First-principles data

At the HSE06+D3 level, a freestanding sheet of monoclinic ordered In0.75Ga0.25Te0.125Se0.875 (Cm) (thickness of 2 layers) shows a calculated band gap of 1.81 eV.